Simulation summary

near-interfacial O_i defect in the SiO$_{2}$-on-4H-SiC(1-100) structure, 0.0 Å into 4H-SiC from interface 2, bonded to 1 C + 1 Si at charge +1 and to 2 Si at charge -2 by r2SCAN meta-GGA (remark: one site in one model; its rebonding leaves an atom further out short of a bond; its depth differs with its charge; the same calculation in HSE06 missed its lab check) → effective correlation energy U (charge 0) 2.54 eV